Relaxed structures from a DFT study of a neutral Te atom on Ge's site in clean Ge(001)-2×1, strained by −3.0% in its plane

They can include metastable forms and reference structures, such as a clean host or a free molecule. Learned potentials proposed many of the starting structures, and made any amorphous part.

A slab (Ge111H16Te), relaxed in r2SCAN+rVV10 with the first 32 atoms held:
128
Lattice="10.975 0 0 0 10.975 0 0 0 32.5" pbc="T T F"
H 3.304 0.56 6
H 8.791 0.56 6
H 4.928 2.184 6
H 10.415 2.184 6
H 0.56 3.304 6
H 6.047 3.304 6
H 2.184 4.928 6
H 7.671 4.928 6
H 3.304 6.047 6
H 8.791 6.047 6
H 4.928 7.671 6
H 10.415 7.671 6
H 0.56 8.791 6
H 6.047 8.791 6
H 2.184 10.415 6
H 7.671 10.415 6
Ge 4.116 1.372 7.026
Ge 9.603 1.372 7.026
Ge 1.372 4.116 7.026
Ge 6.859 4.116 7.026
Ge 4.116 6.859 7.026
Ge 9.603 6.859 7.026
Ge 1.372 9.603 7.026
Ge 6.859 9.603 7.026
Ge 0 0 8.47
Ge 5.487 0 8.47
Ge 2.744 2.744 8.47
Ge 8.231 2.744 8.47
Ge 0 5.487 8.47
Ge 5.487 5.487 8.47
Ge 2.744 8.231 8.47
Ge 8.231 8.231 8.47
Ge 1.372 1.372 9.905
Ge 6.86 1.371 9.91
Ge 4.115 4.116 9.91
Ge 9.603 4.115 9.905
Ge 1.372 6.859 9.91
Ge 6.86 6.859 9.904
Ge 4.115 9.603 9.904
Ge 9.603 9.603 9.91
Ge 2.743 -0.001 11.344
Ge 0 2.744 11.344
Ge 8.232 5.488 11.344
Ge 5.487 8.231 11.342
Ge 8.231 0 11.355
Ge 5.487 2.744 11.352
Ge 2.743 5.487 11.355
Ge 0 8.231 11.354
Ge 4.113 1.367 12.789
Ge 9.61 1.375 12.793
Ge 1.365 4.113 12.793
Ge 6.862 4.12 12.79
Ge 4.121 6.864 12.791
Ge 9.6 6.854 12.793
Ge 1.374 9.608 12.792
Ge 6.854 9.598 12.791
Ge 0.005 0.004 14.241
Ge 2.734 2.734 14.23
Ge 8.24 2.754 14.23
Ge 5.494 5.493 14.236
Ge 10.969 5.483 14.241
Ge 2.751 8.239 14.232
Ge 8.223 8.223 14.232
Ge 5.481 10.969 14.235
Ge 1.373 1.371 15.699
Ge 6.867 1.373 15.656
Ge 4.107 4.115 15.656
Ge 9.601 4.116 15.7
Ge 1.375 6.866 15.664
Ge 6.862 6.857 15.697
Ge 4.112 9.606 15.697
Ge 9.599 9.597 15.664
Ge 8.233 0.002 17.099
Ge 5.487 2.744 17.083
Ge 2.741 5.485 17.099
Ge -0.001 8.231 17.104
Ge 5.487 8.231 17.142
Ge 0 2.744 17.15
Ge 8.239 5.495 17.156
Ge 2.735 10.968 17.156
Ge 9.604 1.335 18.574
Ge 4.142 1.389 18.555
Ge 6.834 4.097 18.556
Ge 1.37 4.153 18.574
Ge 4.091 6.847 18.564
Ge 9.634 6.875 18.585
Ge 1.34 9.587 18.585
Ge 6.884 9.615 18.563
Ge 2.745 2.747 19.983
Ge 8.231 2.74 19.984
Ge 5.497 5.497 20.007
Ge 2.702 8.192 20.011
Ge 8.272 8.27 20.012
Ge 5.478 10.965 20.007
Ge 0.024 5.517 20.061
Ge 10.95 10.945 20.06
Ge 6.982 1.248 21.448
Ge 1.377 1.388 21.423
Ge 9.595 4.101 21.424
Ge 3.993 4.239 21.449
Ge 6.881 6.892 21.403
Ge 4.094 9.57 21.401
Ge 1.374 6.874 21.579
Ge 9.6 9.589 21.579
Ge 8.259 5.534 22.824
Ge 5.487 8.232 22.826
Ge 2.715 10.93 22.82
Ge -0.001 2.744 22.857
Te 5.49 2.744 23.122
Ge 2.733 5.519 23.106
Ge -0.001 8.231 23.081
Ge 8.241 10.943 23.107
Ge 4.278 6.856 24.438
Ge 6.7 9.602 24.438
Ge 9.745 1.341 24.457
Ge 1.229 4.149 24.457
Ge 9.647 6.725 24.463
Ge 1.327 9.739 24.46
Ge 4.009 1.025 24.608
Ge 6.966 4.464 24.612
Ge 1.979 2.059 25.402
Ge 8.994 3.427 25.411
Ge 7.591 7.578 25.414
Ge 3.388 8.886 25.401
Ge 0.31 0.327 26.13
Ge 10.665 5.161 26.133
Ge 5.801 5.955 26.214
Ge 5.174 10.508 26.21

A slab (Ge111H16Te), relaxed in r2SCAN+rVV10 with the first 32 atoms held:
128
Lattice="10.975 0 0 0 10.975 0 0 0 32.5" pbc="T T F"
H 3.304 0.56 6
H 8.791 0.56 6
H 4.928 2.184 6
H 10.415 2.184 6
H 0.56 3.304 6
H 6.047 3.304 6
H 2.184 4.928 6
H 7.671 4.928 6
H 3.304 6.047 6
H 8.791 6.047 6
H 4.928 7.671 6
H 10.415 7.671 6
H 0.56 8.791 6
H 6.047 8.791 6
H 2.184 10.415 6
H 7.671 10.415 6
Ge 4.116 1.372 7.026
Ge 9.603 1.372 7.026
Ge 1.372 4.116 7.026
Ge 6.859 4.116 7.026
Ge 4.116 6.859 7.026
Ge 9.603 6.859 7.026
Ge 1.372 9.603 7.026
Ge 6.859 9.603 7.026
Ge 0 0 8.47
Ge 5.487 0 8.47
Ge 2.744 2.744 8.47
Ge 8.231 2.744 8.47
Ge 0 5.487 8.47
Ge 5.487 5.487 8.47
Ge 2.744 8.231 8.47
Ge 8.231 8.231 8.47
Ge 1.372 1.372 9.904
Ge 6.86 1.371 9.91
Ge 4.115 4.116 9.91
Ge 9.603 4.116 9.904
Ge 1.372 6.86 9.911
Ge 6.86 6.859 9.904
Ge 4.115 9.603 9.904
Ge 9.603 9.603 9.911
Ge 2.743 -0.001 11.343
Ge 0 2.744 11.341
Ge 8.232 5.488 11.343
Ge 5.487 8.231 11.341
Ge 8.231 0 11.355
Ge 5.487 2.744 11.353
Ge 2.744 5.488 11.355
Ge 0 8.231 11.356
Ge 4.112 1.367 12.79
Ge 9.609 1.377 12.79
Ge 1.366 4.111 12.79
Ge 6.863 4.121 12.79
Ge 4.12 6.865 12.791
Ge 9.6 6.853 12.793
Ge 1.375 9.61 12.793
Ge 6.855 9.597 12.791
Ge 0.005 0.008 14.238
Ge 2.734 2.733 14.231
Ge 8.241 2.754 14.231
Ge 5.494 5.495 14.234
Ge 10.97 5.479 14.238
Ge 2.752 8.241 14.234
Ge 8.223 8.222 14.234
Ge 5.481 10.967 14.234
Ge 1.372 1.373 15.701
Ge 6.866 1.37 15.652
Ge 4.109 4.116 15.652
Ge 9.603 4.115 15.701
Ge 1.374 6.863 15.658
Ge 6.86 6.857 15.7
Ge 4.114 9.606 15.699
Ge 9.601 9.599 15.658
Ge 5.488 2.743 17.077
Ge 2.744 5.488 17.094
Ge 0 8.231 17.094
Ge 5.487 8.232 17.148
Ge 8.231 10.974 17.095
Ge -0.001 2.744 17.156
Ge 8.24 5.494 17.155
Ge 2.734 10.968 17.156
Ge 9.602 1.326 18.572
Ge 4.138 1.397 18.551
Ge 6.837 4.09 18.551
Ge 1.372 4.161 18.572
Ge 4.088 6.845 18.566
Ge 9.63 6.887 18.577
Ge 1.345 9.575 18.578
Ge 6.886 9.617 18.568
Ge 8.221 2.723 19.983
Ge 2.754 2.765 19.982
Ge 0.022 5.535 20.048
Ge 5.505 5.495 19.999
Ge 2.698 8.188 20.021
Ge 8.278 8.275 20.021
Ge 10.952 10.929 20.049
Ge 5.469 10.968 20.001
Ge 1.39 1.375 21.386
Ge 9.589 4.109 21.386
Ge 4.002 4.253 21.449
Ge 6.873 6.897 21.395
Ge 4.104 9.564 21.397
Ge 6.973 1.236 21.451
Ge 1.364 6.876 21.591
Ge 9.61 9.587 21.591
Ge 0.001 2.741 22.789
Ge 8.276 5.543 22.799
Ge 5.488 8.229 22.828
Ge 2.698 10.914 22.801
Te 5.485 2.744 23.109
Ge 2.753 5.543 23.109
Ge 10.973 8.23 23.114
Ge 8.22 10.918 23.111
Ge 9.711 1.383 24.4
Ge 1.263 4.104 24.401
Ge 9.617 6.713 24.464
Ge 4.245 6.93 24.45
Ge 6.727 9.531 24.454
Ge 1.352 9.748 24.465
Ge 4.068 0.934 24.603
Ge 6.903 4.55 24.602
Ge 1.994 1.977 25.292
Ge 8.979 3.51 25.291
Ge 7.655 7.6 25.637
Ge 3.319 8.864 25.629
Ge 0.275 0.36 26.078
Ge 10.697 5.128 26.076
Ge 5.728 5.965 26.233
Ge 5.243 10.494 26.233

A slab (Ge111H16Te), relaxed in r2SCAN+rVV10 with the first 32 atoms held:
128
Lattice="10.975 0 0 0 10.975 0 0 0 32.5" pbc="T T F"
H 3.304 0.56 6
H 8.791 0.56 6
H 4.928 2.184 6
H 10.415 2.184 6
H 0.56 3.304 6
H 6.047 3.304 6
H 2.184 4.928 6
H 7.671 4.928 6
H 3.304 6.047 6
H 8.791 6.047 6
H 4.928 7.671 6
H 10.415 7.671 6
H 0.56 8.791 6
H 6.047 8.791 6
H 2.184 10.415 6
H 7.671 10.415 6
Ge 4.116 1.372 7.026
Ge 9.603 1.372 7.026
Ge 1.372 4.116 7.026
Ge 6.859 4.116 7.026
Ge 4.116 6.859 7.026
Ge 9.603 6.859 7.026
Ge 1.372 9.603 7.026
Ge 6.859 9.603 7.026
Ge 0 0 8.47
Ge 5.487 0 8.47
Ge 2.744 2.744 8.47
Ge 8.231 2.744 8.47
Ge 0 5.487 8.47
Ge 5.487 5.487 8.47
Ge 2.744 8.231 8.47
Ge 8.231 8.231 8.47
Ge 1.372 1.371 9.904
Ge 6.859 1.372 9.91
Ge 4.115 4.116 9.91
Ge 9.603 4.116 9.904
Ge 1.372 6.86 9.911
Ge 6.86 6.859 9.904
Ge 4.115 9.603 9.904
Ge 9.604 9.603 9.911
Ge 2.744 -0.001 11.343
Ge 0 2.744 11.341
Ge 8.232 5.487 11.344
Ge 5.488 8.232 11.341
Ge 8.232 0.001 11.354
Ge 5.487 2.745 11.354
Ge 2.744 5.488 11.355
Ge 0.001 8.231 11.356
Ge 4.11 1.368 12.79
Ge 9.61 1.376 12.789
Ge 1.365 4.112 12.79
Ge 6.865 4.119 12.792
Ge 4.122 6.865 12.79
Ge 9.598 6.856 12.793
Ge 1.379 9.606 12.795
Ge 6.855 9.599 12.789
Ge 0.008 0.007 14.234
Ge 2.733 2.737 14.231
Ge 8.242 2.75 14.234
Ge 5.498 5.498 14.233
Ge 10.967 5.481 14.236
Ge 2.756 8.237 14.239
Ge 8.222 8.226 14.235
Ge 5.48 10.968 14.231
Ge 4.11 4.122 15.648
Ge 1.372 1.371 15.699
Ge 6.865 1.365 15.654
Ge 9.601 4.118 15.7
Ge 1.371 6.86 15.66
Ge 6.861 6.862 15.702
Ge 4.121 9.604 15.701
Ge 9.604 9.603 15.658
Ge -0.001 2.744 17.149
Ge 5.49 2.75 17.07
Ge 2.744 5.487 17.096
Ge 0.001 8.235 17.095
Ge 8.232 10.97 17.099
Ge 8.241 5.501 17.156
Ge 5.492 8.234 17.16
Ge 2.74 10.968 17.15
Ge 4.144 1.398 18.541
Ge 6.825 4.106 18.546
Ge 9.588 1.344 18.568
Ge 1.385 4.144 18.567
Ge 4.077 6.856 18.571
Ge 9.641 6.884 18.58
Ge 1.349 9.582 18.575
Ge 6.908 9.601 18.587
Ge 5.493 0.011 19.983
Ge 2.751 2.735 19.991
Ge 8.217 2.759 19.983
Ge 0.043 5.525 20.033
Ge 5.466 5.483 19.997
Ge 2.686 8.193 20.038
Ge 10.942 10.936 20.023
Ge 8.287 8.243 20.057
Ge 6.969 1.276 21.448
Ge 1.335 1.389 21.39
Ge 9.601 4.132 21.383
Ge 6.865 6.836 21.407
Ge 4.11 9.598 21.371
Ge 3.98 4.23 21.462
Ge 1.377 6.847 21.601
Ge 9.645 9.588 21.585
Ge 0.03 2.819 22.81
Ge 8.325 5.561 22.839
Ge 5.502 8.251 22.789
Ge 2.725 10.973 22.781
Ge 8.302 0.025 23.063
Te 5.578 2.841 23.134
Ge 2.714 5.476 23.147
Ge 0.011 8.209 23.115
Ge 9.652 1.552 24.406
Ge 4.226 6.942 24.413
Ge 6.9 9.516 24.373
Ge 3.801 1.363 24.528
Ge 1.184 4.121 24.492
Ge 9.556 6.803 24.514
Ge 1.599 9.509 24.456
Ge 7.503 4.18 24.756
Ge 0.789 0.686 25.211
Ge 6.383 6.253 25.331
Ge 4.796 10.263 25.276
Ge 7.957 8.007 26.034
Ge 2.273 2.519 26.095
Ge 10.508 5.096 26.084
Ge 3.209 8.514 26.102
Ge 8.863 2.965 26.334

A slab (Ge111H16Te), relaxed in r2SCAN+rVV10 with the first 32 atoms held:
128
Lattice="10.975 0 0 0 10.975 0 0 0 32.5" pbc="T T F"
H 3.304 0.56 6
H 8.791 0.56 6
H 4.928 2.184 6
H 10.415 2.184 6
H 0.56 3.304 6
H 6.047 3.304 6
H 2.184 4.928 6
H 7.671 4.928 6
H 3.304 6.047 6
H 8.791 6.047 6
H 4.928 7.671 6
H 10.415 7.671 6
H 0.56 8.791 6
H 6.047 8.791 6
H 2.184 10.415 6
H 7.671 10.415 6
Ge 4.116 1.372 7.026
Ge 9.603 1.372 7.026
Ge 1.372 4.116 7.026
Ge 6.859 4.116 7.026
Ge 4.116 6.859 7.026
Ge 9.603 6.859 7.026
Ge 1.372 9.603 7.026
Ge 6.859 9.603 7.026
Ge 0 0 8.47
Ge 5.487 0 8.47
Ge 2.744 2.744 8.47
Ge 8.231 2.744 8.47
Ge 0 5.487 8.47
Ge 5.487 5.487 8.47
Ge 2.744 8.231 8.47
Ge 8.231 8.231 8.47
Ge 1.371 1.372 9.904
Ge 6.859 1.372 9.911
Ge 4.116 4.116 9.911
Ge 9.604 4.115 9.903
Ge 1.372 6.859 9.911
Ge 6.858 6.86 9.903
Ge 4.116 9.603 9.904
Ge 9.603 9.603 9.911
Ge 2.744 0 11.341
Ge 0 2.743 11.343
Ge 8.231 5.488 11.337
Ge 5.487 8.232 11.343
Ge 8.231 0 11.355
Ge 5.487 2.744 11.356
Ge 2.744 5.487 11.356
Ge 0.001 8.231 11.356
Ge 4.108 1.367 12.792
Ge 9.609 1.376 12.793
Ge 1.367 4.109 12.793
Ge 6.869 4.121 12.789
Ge 4.12 6.866 12.793
Ge 9.594 6.854 12.789
Ge 1.38 9.608 12.792
Ge 6.854 9.599 12.793
Ge 0.011 0.008 14.234
Ge 2.734 2.733 14.239
Ge 8.24 2.752 14.236
Ge 5.5 5.497 14.229
Ge 10.962 5.479 14.229
Ge 2.753 8.242 14.239
Ge 8.223 8.223 14.236
Ge 5.476 10.967 14.234
Ge 4.125 4.115 15.648
Ge 1.363 6.86 15.648
Ge 1.371 1.369 15.709
Ge 6.855 1.373 15.654
Ge 9.608 4.113 15.703
Ge 6.855 6.863 15.704
Ge 4.117 9.606 15.709
Ge 9.607 9.602 15.654
Ge 8.231 0 17.082
Ge 5.483 2.74 17.094
Ge 2.744 5.488 17.068
Ge 0.004 8.236 17.094
Ge 2.744 0 17.166
Ge 0.001 2.742 17.165
Ge 8.231 5.488 17.15
Ge 5.487 8.234 17.165
Ge 9.576 1.339 18.572
Ge 4.135 1.399 18.582
Ge 1.429 4.126 18.559
Ge 6.837 4.093 18.562
Ge 4.059 6.849 18.559
Ge 9.625 6.882 18.562
Ge 1.352 9.576 18.582
Ge 6.886 9.636 18.572
Ge 5.52 0.038 20.023
Ge 8.16 2.679 20.018
Ge 2.789 2.78 20.047
Ge 5.402 5.427 19.976
Ge 0.087 5.549 19.976
Ge 2.699 8.196 20.048
Ge 8.301 8.296 20.018
Ge 10.942 10.938 20.022
Ge 9.744 4.009 21.253
Ge 6.718 6.967 21.254
Ge 1.364 1.371 21.382
Ge 4.124 9.604 21.384
Ge 6.845 1.358 21.598
Ge 4.118 4.13 21.597
Ge 1.37 6.845 21.596
Ge 9.617 9.617 21.597
Ge 2.744 0 22.801
Te 8.232 5.488 22.822
Ge 0.027 2.734 22.858
Ge 5.461 8.242 22.861
Ge 8.231 0 23.074
Ge 5.491 2.755 23.08
Ge 2.745 5.489 23.091
Ge 10.972 8.221 23.078
Ge 3.954 1.415 24.423
Ge 9.559 1.518 24.446
Ge 1.369 4.003 24.448
Ge 6.906 9.456 24.449
Ge 1.534 9.558 24.424
Ge 4.122 6.971 24.451
Ge 6.906 4.018 24.68
Ge 9.554 6.964 24.679
Ge 0.707 0.692 25.233
Ge 4.782 10.281 25.234
Ge 10.355 4.841 25.54
Ge 6.1 6.129 25.565
Ge 2.355 2.377 26.072
Ge 3.133 8.597 26.072
Ge 8.653 3.076 26.174
Ge 7.81 7.899 26.179

A slab (Ge111H16Te), relaxed in r2SCAN+rVV10 with the first 32 atoms held:
128
Lattice="10.975 0 0 0 10.975 0 0 0 32.5" pbc="T T F"
H 3.304 0.56 6
H 8.791 0.56 6
H 4.928 2.184 6
H 10.415 2.184 6
H 0.56 3.304 6
H 6.047 3.304 6
H 2.184 4.928 6
H 7.671 4.928 6
H 3.304 6.047 6
H 8.791 6.047 6
H 4.928 7.671 6
H 10.415 7.671 6
H 0.56 8.791 6
H 6.047 8.791 6
H 2.184 10.415 6
H 7.671 10.415 6
Ge 4.116 1.372 7.026
Ge 9.603 1.372 7.026
Ge 1.372 4.116 7.026
Ge 6.859 4.116 7.026
Ge 4.116 6.859 7.026
Ge 9.603 6.859 7.026
Ge 1.372 9.603 7.026
Ge 6.859 9.603 7.026
Ge 0 0 8.47
Ge 5.487 0 8.47
Ge 2.744 2.744 8.47
Ge 8.231 2.744 8.47
Ge 0 5.487 8.47
Ge 5.487 5.487 8.47
Ge 2.744 8.231 8.47
Ge 8.231 8.231 8.47
Ge 1.372 1.372 9.903
Ge 6.859 1.372 9.911
Ge 4.116 4.116 9.911
Ge 9.604 4.115 9.903
Ge 1.372 6.859 9.911
Ge 6.859 6.86 9.903
Ge 4.116 9.603 9.903
Ge 9.603 9.603 9.911
Ge 2.744 0 11.341
Ge 0 2.744 11.342
Ge 8.231 5.487 11.338
Ge 5.487 8.231 11.342
Ge 8.231 0 11.355
Ge 5.487 2.744 11.357
Ge 2.744 5.487 11.356
Ge 0 8.231 11.357
Ge 4.108 1.366 12.792
Ge 9.609 1.377 12.791
Ge 1.367 4.109 12.792
Ge 6.868 4.122 12.79
Ge 4.12 6.866 12.792
Ge 9.595 6.853 12.789
Ge 1.379 9.609 12.792
Ge 6.853 9.598 12.791
Ge 0.009 0.009 14.234
Ge 2.732 2.731 14.237
Ge 8.242 2.754 14.234
Ge 5.498 5.496 14.231
Ge 10.965 5.479 14.231
Ge 2.755 8.244 14.237
Ge 8.22 8.221 14.234
Ge 5.478 10.966 14.234
Ge 6.858 1.375 15.65
Ge 4.12 4.114 15.647
Ge 1.368 6.862 15.647
Ge 9.604 9.6 15.65
Ge 1.37 1.367 15.709
Ge 9.609 4.113 15.704
Ge 6.854 6.862 15.704
Ge 4.117 9.607 15.709
Ge 8.231 0 17.077
Ge 5.482 2.738 17.088
Ge 2.743 5.487 17.071
Ge 8.231 5.487 17.149
Ge 0.006 8.237 17.088
Ge 2.744 0 17.168
Ge 0.002 2.742 17.166
Ge 5.486 8.232 17.166
Ge 9.581 1.333 18.568
Ge 4.137 1.402 18.58
Ge 1.423 4.131 18.563
Ge 6.835 4.09 18.556
Ge 4.064 6.843 18.563
Ge 9.628 6.885 18.556
Ge 1.351 9.573 18.58
Ge 6.882 9.642 18.568
Ge 5.516 0.039 20.023
Ge 8.153 2.668 20.005
Ge 2.793 2.787 20.045
Ge 5.407 5.421 19.983
Ge 0.081 5.555 19.983
Ge 2.694 8.187 20.045
Ge 8.31 8.307 20.004
Ge 10.947 10.936 20.023
Ge 9.731 3.998 21.237
Ge 6.731 6.979 21.237
Ge 1.367 1.378 21.374
Ge 4.119 9.598 21.374
Ge 6.842 1.355 21.594
Ge 4.118 4.133 21.604
Ge 1.37 6.842 21.604
Ge 9.621 9.619 21.594
Ge 2.743 0.001 22.794
Ge 0.033 2.743 22.847
Te 8.23 5.488 22.796
Ge 5.453 8.234 22.848
Ge 8.232 0 23.067
Ge 5.499 2.757 23.079
Ge 2.744 5.487 23.104
Ge 10.964 8.217 23.079
Ge 3.961 1.41 24.418
Ge 9.548 1.537 24.432
Ge 6.918 9.437 24.434
Ge 1.528 9.562 24.419
Ge 1.351 4.005 24.451
Ge 4.138 6.968 24.451
Ge 6.919 4.025 24.663
Ge 9.545 6.947 24.663
Ge 0.703 0.707 25.218
Ge 4.787 10.265 25.217
Ge 10.4 4.887 25.655
Ge 6.065 6.086 25.653
Ge 2.359 2.381 26.06
Ge 3.131 8.592 26.06
Ge 8.646 3.083 26.167
Ge 7.819 7.889 26.167

A slab (Ge111H16Te), relaxed in r2SCAN+rVV10 with the first 32 atoms held:
128
Lattice="10.975 0 0 0 10.975 0 0 0 32.5" pbc="T T F"
H 3.304 0.56 6
H 8.791 0.56 6
H 4.928 2.184 6
H 10.415 2.184 6
H 0.56 3.304 6
H 6.047 3.304 6
H 2.184 4.928 6
H 7.671 4.928 6
H 3.304 6.047 6
H 8.791 6.047 6
H 4.928 7.671 6
H 10.415 7.671 6
H 0.56 8.791 6
H 6.047 8.791 6
H 2.184 10.415 6
H 7.671 10.415 6
Ge 4.116 1.372 7.026
Ge 9.603 1.372 7.026
Ge 1.372 4.116 7.026
Ge 6.859 4.116 7.026
Ge 4.116 6.859 7.026
Ge 9.603 6.859 7.026
Ge 1.372 9.603 7.026
Ge 6.859 9.603 7.026
Ge 0 0 8.47
Ge 5.487 0 8.47
Ge 2.744 2.744 8.47
Ge 8.231 2.744 8.47
Ge 0 5.487 8.47
Ge 5.487 5.487 8.47
Ge 2.744 8.231 8.47
Ge 8.231 8.231 8.47
Ge 1.372 1.372 9.904
Ge 6.86 1.372 9.911
Ge 4.116 4.115 9.911
Ge 9.604 4.114 9.903
Ge 1.372 6.86 9.911
Ge 6.858 6.861 9.903
Ge 4.116 9.603 9.904
Ge 9.603 9.603 9.911
Ge 2.744 0 11.341
Ge 0 2.743 11.343
Ge 8.231 5.487 11.337
Ge 5.487 8.231 11.343
Ge 8.231 0 11.356
Ge 5.488 2.743 11.356
Ge 2.744 5.487 11.355
Ge 0 8.232 11.356
Ge 4.11 1.364 12.792
Ge 9.61 1.376 12.793
Ge 1.367 4.11 12.793
Ge 6.865 4.125 12.788
Ge 9.597 6.85 12.788
Ge 4.12 6.865 12.793
Ge 1.377 9.611 12.792
Ge 6.853 9.599 12.793
Ge 0.01 0.01 14.239
Ge 2.735 2.733 14.234
Ge 8.24 2.757 14.229
Ge 5.496 5.496 14.236
Ge 10.967 5.479 14.236
Ge 2.752 8.242 14.234
Ge 8.222 8.218 14.229
Ge 5.477 10.965 14.239
Ge 6.859 1.381 15.648
Ge 9.603 9.594 15.648
Ge 1.375 1.373 15.709
Ge 4.117 4.111 15.654
Ge 9.606 4.111 15.703
Ge 1.371 6.864 15.654
Ge 6.856 6.864 15.704
Ge 4.112 9.602 15.709
Ge 8.231 0 17.068
Ge 5.483 2.739 17.094
Ge 2.744 5.488 17.082
Ge 8.231 5.487 17.15
Ge 0.004 8.236 17.094
Ge 2.744 0 17.166
Ge 0.002 2.743 17.165
Ge 5.485 8.232 17.165
Ge 9.593 1.315 18.559
Ge 4.142 1.392 18.582
Ge 1.405 4.142 18.572
Ge 6.837 4.094 18.562
Ge 4.082 6.833 18.572
Ge 9.625 6.881 18.562
Ge 1.345 9.583 18.582
Ge 6.869 9.66 18.559
Ge 5.523 0.045 20.047
Ge 8.17 2.657 19.976
Ge 2.781 2.777 20.022
Ge 5.423 5.417 20.017
Ge 0.064 5.558 20.017
Ge 2.706 8.198 20.023
Ge 8.292 8.317 19.976
Ge 10.939 10.93 20.047
Ge 9.71 3.974 21.253
Ge 6.751 7.001 21.254
Ge 1.373 1.38 21.383
Ge 4.114 9.595 21.383
Ge 6.874 1.374 21.596
Ge 4.102 4.102 21.597
Ge 1.385 6.873 21.598
Ge 9.588 9.6 21.596
Ge 2.743 0 22.801
Te 8.231 5.487 22.822
Ge 0.01 2.717 22.859
Ge 5.477 8.258 22.861
Ge 8.231 -0.001 23.091
Ge 5.498 2.747 23.079
Ge 2.744 5.488 23.074
Ge 10.964 8.228 23.079
Ge 4.16 1.21 24.424
Ge 9.716 1.375 24.449
Ge 1.226 4.16 24.447
Ge 4.262 6.813 24.448
Ge 1.328 9.765 24.424
Ge 6.747 9.598 24.451
Ge 6.757 4.164 24.679
Ge 9.703 6.812 24.679
Ge 2.051 2.037 25.234
Ge 3.437 8.937 25.234
Ge 8.877 3.363 25.546
Ge 7.589 7.617 25.559
Ge 0.367 0.389 26.073
Ge 5.121 10.586 26.072
Ge 10.643 5.067 26.175
Ge 5.82 5.908 26.177

A slab (Ge111H16Te), relaxed in r2SCAN+rVV10 with the first 32 atoms held:
128
Lattice="10.975 0 0 0 10.975 0 0 0 32.5" pbc="T T F"
H 3.304 0.56 6
H 8.791 0.56 6
H 4.928 2.184 6
H 10.415 2.184 6
H 0.56 3.304 6
H 6.047 3.304 6
H 2.184 4.928 6
H 7.671 4.928 6
H 3.304 6.047 6
H 8.791 6.047 6
H 4.928 7.671 6
H 10.415 7.671 6
H 0.56 8.791 6
H 6.047 8.791 6
H 2.184 10.415 6
H 7.671 10.415 6
Ge 4.116 1.372 7.026
Ge 9.603 1.372 7.026
Ge 1.372 4.116 7.026
Ge 6.859 4.116 7.026
Ge 4.116 6.859 7.026
Ge 9.603 6.859 7.026
Ge 1.372 9.603 7.026
Ge 6.859 9.603 7.026
Ge 0 0 8.47
Ge 5.487 0 8.47
Ge 2.744 2.744 8.47
Ge 8.231 2.744 8.47
Ge 0 5.487 8.47
Ge 5.487 5.487 8.47
Ge 2.744 8.231 8.47
Ge 8.231 8.231 8.47
Ge 1.372 1.372 9.903
Ge 6.859 1.372 9.911
Ge 4.116 4.115 9.911
Ge 9.604 4.115 9.903
Ge 1.372 6.86 9.911
Ge 6.859 6.86 9.903
Ge 4.116 9.603 9.903
Ge 9.603 9.603 9.911
Ge 2.744 0 11.341
Ge 0 2.744 11.342
Ge 8.231 5.487 11.338
Ge 5.487 8.231 11.342
Ge 8.231 0 11.356
Ge 5.487 2.743 11.357
Ge 2.744 5.487 11.355
Ge 0 8.232 11.357
Ge 4.109 1.365 12.792
Ge 9.61 1.377 12.792
Ge 1.367 4.11 12.791
Ge 6.866 4.124 12.79
Ge 4.121 6.865 12.791
Ge 9.597 6.851 12.79
Ge 1.378 9.61 12.792
Ge 6.852 9.598 12.792
Ge 0.012 0.012 14.237
Ge 2.735 2.734 14.234
Ge 8.24 2.754 14.231
Ge 5.498 5.498 14.234
Ge 10.964 5.477 14.234
Ge 2.753 8.241 14.234
Ge 8.222 8.221 14.231
Ge 5.475 10.963 14.237
Ge 6.857 1.376 15.647
Ge 4.118 4.114 15.65
Ge 1.369 6.861 15.65
Ge 9.605 9.599 15.647
Ge 1.376 1.374 15.709
Ge 9.606 4.11 15.704
Ge 6.857 6.865 15.704
Ge 4.111 9.601 15.709
Ge 8.231 0 17.072
Ge 5.482 2.738 17.087
Ge 2.744 5.488 17.078
Ge 8.231 5.488 17.149
Ge 0.005 8.237 17.087
Ge 2.744 0 17.168
Ge 0.001 2.742 17.166
Ge 5.486 8.233 17.166
Ge 9.588 1.32 18.563
Ge 4.145 1.393 18.58
Ge 1.411 4.138 18.568
Ge 6.834 4.091 18.556
Ge 4.077 6.837 18.568
Ge 9.628 6.884 18.556
Ge 1.342 9.582 18.58
Ge 6.875 9.655 18.563
Ge 5.531 0.05 20.045
Ge 8.164 2.663 19.983
Ge 2.783 2.772 20.023
Ge 5.412 5.408 20.004
Ge 0.076 5.567 20.004
Ge 2.705 8.203 20.023
Ge 8.298 8.312 19.983
Ge 10.931 10.925 20.045
Ge 9.721 3.988 21.236
Ge 6.741 6.988 21.236
Ge 1.366 1.375 21.375
Ge 4.121 9.6 21.374
Ge 6.877 1.374 21.604
Ge 4.1 4.098 21.594
Ge 1.388 6.877 21.594
Ge 9.586 9.601 21.604
Ge 2.744 0 22.795
Ge 0.001 2.71 22.846
Te 8.231 5.488 22.796
Ge 5.486 8.265 22.846
Ge 8.231 0 23.103
Ge 5.502 2.755 23.079
Ge 2.744 5.488 23.067
Ge 10.961 8.22 23.079
Ge 4.157 1.216 24.42
Ge 1.207 4.171 24.432
Ge 4.281 6.804 24.432
Ge 1.332 9.759 24.42
Ge 9.712 1.394 24.451
Ge 6.751 9.581 24.451
Ge 6.77 4.176 24.663
Ge 9.694 6.8 24.663
Ge 2.037 2.041 25.218
Ge 3.452 8.934 25.218
Ge 8.83 3.321 25.654
Ge 7.632 7.653 25.652
Ge 0.361 0.387 26.06
Ge 5.127 10.588 26.061
Ge 10.636 5.072 26.167
Ge 5.827 5.902 26.167
